We ran rev-vdW-DF2 on atomic N adsorbed on Ir(111) precovered with 2.5 Me-amd per nm² (1.61 nm² cell, Me-amd: N,N'-dimethylacetamidinate) and found that its shortest bond from adsorbate N to surface Ir is 1.96 Å.